Computed values

crystal & symmetry & method & electronic density of states at the Fermi level N(E_F) [per eV per atom] \\
\hline
NiPt₄CuGa₂ & P4/mmm & r2SCAN & 0.45 \\
PdSi₂P₃ & Imm2 & r2SCAN & 0.12 \\
LaMg4Cu & Pmma & r2SCAN & 0.56 \\
LaCuZnSi2 & I-4m2 & r2SCAN & 0.22 \\
Y₆RuIr₅ & Immm & r2SCAN & 0.30 \\
Cu4GaTe5 & R3m & r2SCAN+rVV10 & 0.56 \\
Pd₅HgSe & P4/mmm & r2SCAN & 0.33 \\
GdYAl₆ & P-6m2 & r2SCAN & 0.31 \\
Cr₂Pt₅Al & Pbam & r2SCAN & 0.62 \\
SrPtTe & P6₃/mmc & r2SCAN+rVV10 & 0.042 \\
Sr₂AmRuO₆ & P2₁/c & r2SCAN & 0.093 \\
Mg₃Rh₂Ga₂ & R-3m & r2SCAN & 0.43 \\
Y₂HfRh₃ & P-3m1 & r2SCAN & 0.59 \\
Cu4Si & I4/m & r2SCAN & 0.25 \\
In₂Se & C2/m & r2SCAN+rVV10 & 0.28 \\
ScCoP & Pnma & r2SCAN & 0.30 \\
Mg₂Ir₂Si & Immm & r2SCAN & 0.37 \\
Pd₄Sb & Cmmm & r2SCAN & 0.44 \\
TiCuGe & P-62m & r2SCAN & 0.058 \\
La₂Pd₄AlGe₃ & P-4m2 & r2SCAN & 0.57 \\
V₅Zn₂Ga₂ & C2/m & r2SCAN & 0.62 \\
VCo3 & Pm-3m & r2SCAN & 0.66 \\
HfNb2Cr8Al & R3m & r2SCAN & 0.60 \\
MgCu₂Au₆ & C2/m & r2SCAN & 0.26 \\
tetragonal tungsten bronze Ba₃Nb₅O₁₅ & - & r2SCAN & 0.11 \\
Ba₃Ag₂Ge₄ & C2/m & r2SCAN & 0.55 \\
Fe3Se4 & C2/m & r2SCAN & 0.43 \\
MgRhSi & Pnma & r2SCAN & 0.37 \\
Zr3NiIrAuZn3 & P-6 & r2SCAN & 0.53 \\
NpSi₂ & I4₁/amd & r2SCAN & 0.69 \\
Zr2RhAu & P4/mmm & r2SCAN & 0.78 \\
Na₂UTi₂Te₆ & C2/m & r2SCAN+rVV10 & 0.31 \\